{"compound": "gas-phase dissociation NbCl4(OSiMe3)⁺ → NbCl4⁺ + OSiMe3", "method": "ωB97M-V//ωB97X-D3(BJ)", "remark": "not checked against measurements", "dissociation energy at 0 K [eV]": 2.41}